First-principles data

LiSbF6 [Fm-3m] was studied in RPA@r2SCAN, where its ΔE$_{f}$ equals -2.62 eV/atom.
Within PBEsol, FeIrLuB$_{2}$ [I$\bar{4}$m2] is found to have a ΔE$_{f}$ of -0.60 eV/atom.
Within r²SCAN, BiAlO$_{3}$ [C2/m] is found to have a ΔE$_{f}$ of -2.27 eV/atom.
Within SG4, Cu2CdGeSe2Te2 [Fmm2] (remark: doubtful: it includes the strain energy of another functional's geometry) is found to have a ΔE$_{f}$ of -0.18 eV/atom.
Within vdW-DF2, NbSr$_{3}$N$_{3}$ [Cmcm] is found to have a ΔE$_{f}$ of -1.12 eV/atom.
Within r²SCAN, InNi$_{2}$Nb$_{2}$ [P4/mbm] is found to have a ΔE$_{f}$ of -0.18 eV/atom.
C15b Ni$_{4}$MgCa was studied in SevenNet-0 (machine-learned potential), where its ΔE$_{f}$ equals -0.22 eV/atom.
Within HSE06, Cu2Ni2TeO6 [C2/m] is found to have a ΔE$_{f}$ of -0.95 eV/atom.
Within PET-OMat-S (machine-learned potential), RhAsS [Pmn21] is found to have a ΔE$_{f}$ of -0.58 eV/atom.
Within PBEsol, GaNiV$_{6}$ [Pm$\bar{3}$] is found to have a ΔE$_{f}$ of -0.18 eV/atom.
Within LDA, SnIn$_{4}$C$_{2}$Te [P$\bar{6}$m2] (remark: doubtful: it includes the strain energy of another functional's geometry) is found to have a ΔE$_{f}$ of 0.65 eV/atom.
ZrGeSi$_{4}$N$_{8}$ [I$\bar{4}$] was studied in HSE06, where its ΔE$_{f}$ equals -0.95 eV/atom.
Within BLYP, NbCrBa$_{2}$O$_{6}$ [Fm$\bar{3}$m] (remark: not the ground state; doubtful: it includes the strain energy of another functional's geometry) is found to have a ΔE$_{f}$ of -2.97 eV/atom.
Within LDA, C$_{4}$F$_{6}$ [R$\bar{3}$m] is found to have a ΔE$_{f}$ of -1.12 eV/atom.
In$_{3}$CuZr$_{4}$ [P4/mmm] was studied in r2SCAN+SOC, where its ΔE$_{f}$ equals -0.36 eV/atom.
Pb4SSe2Te [R3m] (R3m order with 10% unlike pairs) was studied in GAM (remark: doubtful: it includes the strain energy of another functional's geometry), where its ΔE$_{f}$ equals -0.36 eV/atom.